Simulation summary

Task: estimate the DFT-PBEsol result for Sc/Ta-codoped HfO₂ in the antipolar Pbca phase, 12.5 cation% Sc and 12.5 cation% Ta (unstressed, disorder represented by a single Hf₂₄Sc₄Ta₄O₆₄ quasirandom cell) (remark: not checked against measurements).
Answer: calculated electronic band gap (counting any defect levels) 3.6 eV

Task: estimate the DFT-r2SCAN result for an O atom (bonded to 4 Zn; 3.23 Å from the defect) at an O vacancy (charge +2; the missing O was bonded to 4 Zn; nearest metals Zn at 2.4 Å, Zn at 2.5 Å, Zn at 2.5 Å, Zn at 2.7 Å and Zn at 3.6 Å) in amorphous ternary oxide containing gallium and zinc in a mole ratio of 1 to 5 (remark: such values missed their lab check; a learned potential made the glass).
Answer: ¹⁷O quadrupolar coupling constant C_Q 1.27 MHz and EFG tensor asymmetry 0.78

Task: estimate the ωB97M-V/SMD//B3LYP-D4 result for the second intermediate in the aqueous cleavage of the Si-F bond of Si(OH)3-F by water (helped by H3PO4) (3 further explicit waters, etchant at 1 mol/L, associative path; at this point: adduct).
Answer: bond order (Wiberg) of the Si–F linkage to the departing fragment 0.51, IAO partial charge of the central Si 1.92 e and leaving-fluorine IAO charge -0.65 e

Q: What does ωB97X-D3(BJ) give for gaseous Ir(C2H4)(CO) (name: carbonyl(ethylene)iridium)?
A: The Ir Hirshfeld charge is 0.01 e, the total Hirshfeld charge of the C2H4 fragment is 0.03 e, the Hirshfeld (stockholder) charge of bound CO is -0.04 e, the net Hirshfeld spin population at the Ir site is 1.02, the Hirshfeld spin population on the ethylene ligand is 0.00 and the Hirshfeld spin density on the CO ligand is -0.02.

Q: What does HSE06 (partly with r²SCAN force constants) + T-matrix and Boltzmann transport give for the point defect H_N in beta-Si₃N₄ [P6₃/m, #176] (1 × 10²⁰ cm⁻³ defects of charge +2 at the N(2c) site on the C3 axis, excluding scattering by free carriers) (remark: the same calculation in r2SCAN missed its lab check on dopants that give free carriers; the defect's scattering is probably a little low; this method makes the pure crystal's conductivity far too high; rough, as a distortion around the defect is nearly unstable)?
A: The phonon thermal conductivity normal to the c-axis at 300 K is 69.4 W/(m K) and the c-axis lattice thermal conductivity κL at 300 K is 142 W/(m K).

Task: estimate the r²SCAN+rVV10 result for charge-compensated Al/Si co-doped polar orthorhombic HfO₂ (Pca2_1) with Al on 12.5% and Si on 6.25% of cation sites and vacancies on 3.12% of O sites (unstressed, disorder represented by a single Hf₂₆Al₄Si₂O₆₂ quasirandom cell).
Answer: effective CN of Al 4.7, d_mean(Al), bond length 1.885 angstrom, effective CN of Hf 6.2, d_mean(Hf), bond length 2.104 angstrom, effective CN of Si 5.0 and d_mean(Si), bond length 1.732 angstrom

Task: estimate the LAK + Landauer transport result for S solutes at the symmetric Σ11 (113)[11̄0] tilt boundary in fcc Cu (solute in place of Cu, solute density per area 4.72 nm⁻²) (remark: the same calculation in r2SCAN missed its lab check on pure metals' clean boundaries; may not be converged).
Answer: change in specific resistance relative to the clean grain boundary 0.718 fΩ m², RA product 0.785 fΩ m², average probability of electron reflection 47.1 % and Landauer conductance per unit area 0.5996 ×10¹⁵ S/m²

Q: What does RPBE ΔSCF on r²SCAN+rVV10 geometries give for a surface Ru atom (bonded to 9 Ru, and to Cl and Nb of the adsorbate; 0.1 Å above the adsorbate-free surface's top heavy atom; one of 2 alike) beside intact adsorbed NbCl5 on adsorbate-free Ru (0001) facet (coverage = 0.99/nm2) (remark: its lab check passed, but had no case like this)?
A: The Ru 3d5/2 core-level binding energy (CLBE, Fermi-level reference, aligned to one measured peak) is 279.77 eV and the ΔBE(Ru 3d5/2) vs. the substrate peak is -0.23 eV.

Q: What does B3LYP-D4/C-PCM give for the third transition state in the aqueous cleavage of the Ga-As bond of GaCl2(H2O)-AsH2 (a cluster model of GaAs) by H3PO4 (3 further explicit waters, etchant at 1 mol/L, a path on which the metal first binds the new group; at this point: Ga-As breaks)?
A: The gallium–arsenic separation along the bond to the leaving group is 3.067 angstrom and the imaginary frequency magnitude is 61 cm-1.

Q: What does rev-vdW-DF2 give for the reaction Me-amd* → CH3NC(CH2)NCH3* + H* on Si-terminated CoSi2(111) (Me-amd: N,N'-dimethylacetamidinate)?
A: The carbon-hydrogen distance in the activated complex (bond being broken) is 1.53 angstrom, the ν_imag of the transition state (magnitude, slab frozen) is 1170 cm-1, the q_ads(TS), net Bader charge is -1.15 e and the zero-point energy correction to the forward activation energy is -0.21 eV.

Q: What does rev-vdW-DF2//r²SCAN+rVV10 give for the reaction HF(g) → F(surface) + 1/2 H2(g) on F adsorbed on clean InP(110), coverage 16.3 nm⁻² (simulation cell with a 1.47 nm² cross-section parallel to the surface) (remark: r2SCAN+rVV10 missed its lab check on metals; a rebuilt layer, which a real surface needn't reach)?
A: The cumulative average reaction energy up to this coverage, starting from zero is -0.57 eV.

Q: What does r²SCAN-D4/SMD//B3LYP-D4 give for the oxidation of the Ge–Si bond in the SiGe cluster model GeH₂(OH)-SiH₃ by HO₂⁻ in water (stepwise oxidative pathway, 1 M etchant, 3 added explicit waters) (remark: this method missed its lab check; ωB97M-V's barriers for Ge and SiGe are far above those from measured etch rates)?
A: The ΔG‡(25 °C, largest rise from reactants or any earlier minimum) is 20.2 kJ/mol and the log10 of the pseudo-first-order Eyring rate constant per bond in s⁻¹ at 25 °C and 1 mol/L etchant is 9.3.

Q: What does ωB97X-D3(BJ) give for the gas-phase reaction WCl5 + SiF(OH)(OSiH3)2 → W(OSiF(OSiH3)2)Cl4 + HCl (second reactant: a molecular model of a silanol beside a fluoride; surface modeled: silica)?
A: The W–Cl interatomic distance for the bond that reacts in the first reactant is 2.30 angstrom, the first-reactant Mayer bond order for the W–Cl bond that undergoes reaction is 1.10, the first reactant's Hirshfeld charge on tungsten is 0.51 e, the second reactant's reacting H–O bond length is 0.96 angstrom and the Mayer's bond order for the reacting hydrogen-oxygen bond in the second-listed reactant is 0.93.

Q: What does r²SCAN+rVV10 give for the band of the bend of OH bonded to two Al and Hf (mixed with the skeletal bend at CH bonded to two C; the 3rd highest in wavenumber of 3 such; 3 modes per cell) at the reacting site after the step O-H* + Hf(MeCp)2Me(OMe) → O-Hf(MeCp)2(OMe)* + CH4 on hydroxyl-terminated α-Al₂O₃(0001) (15.3 μ-OH/nm²) (cell covering 1.4 square nanometres) (remark: not checked against measurements; the product may have lower forms)?
A: The infrared intensity I⊥ (per cell, field perpendicular to the surface plane) is 30 km/mol.

Q: What does CCSD(T)//ωB97X-D3(BJ) give for the electron-induced heterolytic dissociation RuH(CO)₂ → RuH(CO)⁻ + CO⁺ in the gas phase (remark: not checked against measurements; a ground state's spin is unsure)?
A: The Eth (thermochemical, 0 K) is 14.45 eV.

Task: estimate the a collision-limit estimate on ωB97M-V//PBE0-D3(BJ) result for the gas-phase reaction B(iPr)Cl2 → BCl2 + iPr (remark: not checked against measurements).
Answer: common logarithm of an upper bound on the high-pressure-limit rate constant in s⁻¹ at 200 °C -26.9, common logarithm of an upper bound on the high-pressure-limit rate constant in s⁻¹ at 300 °C -18.8 and common logarithm of an upper bound on the high-pressure-limit rate constant in s⁻¹ at 400 °C -13.1